Computed values

A vacancy of Si in HfSiO4 [I41/amd] (net spin 1 μB at charge -1 and 2 μB at charge -2, in a metastable form at charge -2) was studied in HSE06 (remark: one charge is never the lowest (negative U)), where its generalized coordinate change ΔQ, charge states -1/-2 equals 3.68 amu^½ Å and its largest atomic displacement between the -1 and -2 charge states equals 0.17 Å. A Sb-on-N substitution (Sb$_{\mathrm{N}}$) in β-Si$_{3}$N$_{4}$ (nitrogen site having 3 silicon neighbours, mean distance 1.74 Å, excess of spin-up over spin-down worth 0 μB at charge +4 and 1 μB at charge +3) was studied in DD-r²SCAN (remark: it has rearranged away from the named sites; an unsure charge correction), where its generalized coordinate change ΔQ, charge states +4/+3 equals 2.48 amu^½ Å and its largest atomic displacement between the +4 and +3 charge states equals 0.19 Å. Within r2SCAN, a Ge-on-N substitution (Ge$_{\mathrm{N}}$) in GaN (gallium nitride) (net magnetization 0 μB (q = +5), 1 μB (q = +4), metastable geometry for q = +4) (remark: it has rearranged away from the named sites; the same atoms are lower as another defect; one charge is never the lowest (negative U); an unsure charge correction) is found to have a generalized coordinate change ΔQ, charge states +5/+4 of 5.29 amu^½ Å and a largest atomic displacement between the +5 and +4 charge states of 0.42 Å. An Ir-on-In substitution (Ir$_{\mathrm{In}}$) in InP (indium phosphide) (total spin moment of 1 μB in the +1 charge state and 2 μB in the 0 charge state) was studied in HISS (remark: the spin is unsure), where its generalized coordinate change ΔQ, charge states +1/0 equals 2.60 amu^½ Å and its largest atomic displacement between the +1 and 0 charge states equals 0.12 Å. An O vacancy (V$_{\mathrm{O}}$) in polar orthorhombic HfO$_{2}$ [Pca2$_{1}$, no. 29] (oxygen site having 4 hafnium neighbours, mean distance 2.18 Å, excess of spin-up over spin-down worth 1 μB at charge -1 and 0 μB at charge -2) was studied in HISS, where its generalized coordinate change ΔQ, charge states -1/-2 equals 2.55 amu^½ Å and its largest atomic displacement between the -1 and -2 charge states equals 0.12 Å. An Os-on-Si substitution (Os$_{\mathrm{Si}}$) in α-quartz SiO$_{2}$ (net magnetization 2 μB (q = 0), 3 μB (q = -1), metastable geometry for q = 0) was studied in HSE06, where its generalized coordinate change ΔQ, charge states 0/-1 equals 2.95 amu^½ Å and its largest atomic displacement between the 0 and -1 charge states equals 0.27 Å. Co on a lattice site (Co$_{\mathrm{Ge}}$) in Ge (total spin moment of 1 μB in the 0 charge state and 2 μB in the -1 charge state) was studied in r2SCAN (remark: may be a broken-symmetry spin state; depends on the cell's size), where its generalized coordinate change ΔQ, charge states 0/-1 equals 1.52 amu^½ Å and its largest atomic displacement between the 0 and -1 charge states equals 0.05 Å. A Mn-on-Hf substitution (Mn$_{\mathrm{Hf}}$) in ordered Hf$_{0.5}$Zr$_{0.5}$O$_{2}$ [Pc, no. 7] (total spin moment of 2 μB in the +1 charge state and 3 μB in the 0 charge state) was studied in DD-r²SCAN (remark: the spin is unsure; may be a broken-symmetry spin state), where its generalized coordinate change ΔQ, charge states +1/0 equals 3.26 amu^½ Å and its largest atomic displacement between the +1 and 0 charge states equals 0.18 Å. Ni on Si's site in 3C-SiC [F-43m] (net spin 1 μB at charge +1 and 2 μB at charge 0) was studied in DD-r²SCAN, where its generalized coordinate change ΔQ, charge states +1/0 equals 0.76 amu^½ Å and its largest atomic displacement between the +1 and 0 charge states equals 0.06 Å. an O interstitial defect near the Al$_{2}$O$_{3}$–GaN(0001) interface (3.1 Å into the amorphous Al2O3 from interface 1, the Ga face, (0001), of GaN against Al2O3, bonded to 2 Al + 1 O at charge 0, bonded to 3 Al at charge -2) was studied in HSE06 (remark: one site in one model; a metastable level; this method missed its lab check; includes rebonding), where its offset ΔQ of the potential energy minima in the configuration coordinate diagram, 0/-1 equals 5.0 amu^½ Å. Within HSE06, a P-on-O substitution (P$_{\mathrm{O}}$) in MgO (magnesium oxide) (total spin moment of 0 μB in the +5 charge state and 1 μB in the +4 charge state) (remark: it has rearranged away from the named sites; one charge is never the lowest (negative U); an unsure charge correction) is found to have a generalized coordinate change ΔQ, charge states +5/+4 of 6.51 amu^½ Å and a largest atomic displacement between the +5 and +4 charge states of 0.70 Å. Ga on Si's site next to interstitial C in diamond cubic Si [Fd-3m] (net spin 0 μB at charge +1 and 1 μB at charge 0, in a metastable form at charge +1) was studied in HSE06 (remark: one charge would lose its carrier to a band), where its generalized coordinate change ΔQ, charge states +1/0 equals 0.87 amu^½ Å and its largest atomic displacement between the +1 and 0 charge states equals 0.07 Å. O_i near the a-Al$_{2}$O$_{3}$/a-InGaZnO$_{4}$ interface (on the a-InGaZnO$_{4}$ side, 2.3 Å from interface 1, bonds: 2 O at charge +2, 2 Ga and 1 Zn at charge -2) was studied in HSE06 (remark: one site in one model; a metastable level; the glass itself may hold the carrier; the defect moves or rebonds away from this site; not converged with the cell's size; this method missed its lab check; includes rebonding), where its offset ΔQ of the potential energy minima in the configuration coordinate diagram, 0/-1 equals 7.9 amu^½ Å. A S-on-O substitution (S$_{\mathrm{O}}$) in InGaZnO$_{4}$ (indium gallium zinc oxide) [P2/m, no. 10] (ordered-cation cell, O site, neighbours 2 Ga + 2 Zn, d$_{avg}$ = 2.03 Å, M = 0 μB (q = +2), M = 1 μB (q = +1), metastable at q = +2) was studied in DD-r²SCAN (remark: one charge is never the lowest (negative U)), where its generalized coordinate change ΔQ, charge states +2/+1 equals 8.49 amu^½ Å and its largest atomic displacement between the +2 and +1 charge states equals 0.70 Å. Within HSE06, a P-on-Al substitution (P$_{\mathrm{Al}}$) in sapphire (Al$_{2}$O$_{3}$) (total spin moment of 1 μB in the -3 charge state and 0 μB in the -4 charge state) (remark: one charge is never the lowest (negative U); an unsure charge correction) is found to have a generalized coordinate change ΔQ, charge states -3/-4 of 2.92 amu^½ Å and a largest atomic displacement between the -3 and -4 charge states of 0.28 Å. Within HSE06, a missing O atom near the interface of SiO$_{2}$ with 4H-SiC(11$\bar{2}$0) (layer: amorphous SiO$_{2}$, distance from interface 2: 1.7 Å, bonded atoms: 2 Si) (remark: one site in one model; the defect moves or rebonds away from this site; this method missed its lab check; includes rebonding) is found to have an offset ΔQ of the potential energy minima in the configuration coordinate diagram, +2/0 of 8.3 amu^½ Å. Within HSE06, H_i near the a-ZrO$_{2}$/a-Al$_{2}$O$_{3}$ interface (z = 2.8 Å into a-ZrO$_{2}$ (z = 0 at interface 1), nearest bonded atoms 1 O at q = +1 and 2 Zr at q = -1) (remark: one site in one model; its depth differs with its charge; this method missed its lab check; includes rebonding) is found to have an offset ΔQ of the potential energy minima in the configuration coordinate diagram, +1/-1 of 9.5 amu^½ Å. Within r2SCAN, a Mn interstitial (Mn$_{\mathrm{i}}$) in zinc-blende Si$_{0.5}$Ge$_{0.5}$ (ordered alloy, total magnetic moment 4 μB for q = +1 and 3 μB for q = 0) (remark: the spin is unsure) is found to have a generalized coordinate change ΔQ, charge states +1/0 of 1.68 amu^½ Å and a largest atomic displacement between the +1 and 0 charge states of 0.09 Å. an O vacancy near the interface of amorphous Al2O3 on amorphous InGaZn4O7 (0.2 Å into the amorphous Al2O3 from interface 1, at a site bonded to 1 Al + 1 Ga + 2 Zn) was studied in HSE06 (remark: one site in one model; one charge is only metastable; a nearby site is lower; a lower state of another sort isn't counted; not converged with the cell's size; a lower structure may be missing; this method missed its lab check; includes rebonding), where its offset ΔQ of the potential energy minima in the configuration coordinate diagram, +2/0 equals 19.1 amu^½ Å. Within r2SCAN, an As vacancy (V$_{\mathrm{As}}$) in GaAs (gallium arsenide) (total spin moment of 1 μB in the 0 charge state and 0 μB in the -1 charge state) (remark: one charge is never the lowest (negative U)) is found to have a generalized coordinate change ΔQ, charge states 0/-1 of 10.69 amu^½ Å and a largest atomic displacement between the 0 and -1 charge states of 0.92 Å. Within HSE06, a vanadium-on-In substitution in c-In$_{2}$O$_{3}$ (indium site having 6 oxygen neighbours, mean distance 2.19 Å, excess of spin-up over spin-down worth 1 μB at charge +1 and 2 μB at charge 0) is found to have a generalized coordinate change ΔQ, charge states +1/0 of 1.87 amu^½ Å and a largest atomic displacement between the +1 and 0 charge states of 0.22 Å. Te on O's site in monoclinic ZrO2 [P21/c] (on the O site with 3 Zr neighbours at a mean 2.09 Å, net spin 1 μB at charge +1 and 0 μB at charge 0) was studied in HSE06 (remark: it has rearranged away from the named sites; one charge is never the lowest (negative U)), where its generalized coordinate change ΔQ, charge states +1/0 equals 3.49 amu^½ Å and its largest atomic displacement between the +1 and 0 charge states equals 0.22 Å. A Ni-on-Zn substitution (Ni$_{\mathrm{Zn}}$) in ZnSe (zinc selenide) (total spin moment of 2 μB in the 0 charge state and 1 μB in the -1 charge state) was studied in HISS, where its generalized coordinate change ΔQ, charge states 0/-1 equals 2.12 amu^½ Å and its largest atomic displacement between the 0 and -1 charge states equals 0.08 Å. interstitial H near the interface of amorphous HfO2 on amorphous In3GaZn2O8 (1.7 Å into the amorphous HfO2 from interface 1, bonded to 1 O at charge +1, bonded to 1 In + 1 Zn at charge -1) was studied in HSE06 (remark: one site in one model; one charge is only metastable; its depth differs with its charge; this method missed its lab check; includes rebonding), where its offset ΔQ of the potential energy minima in the configuration coordinate diagram, +1/-1 equals 15.2 amu^½ Å.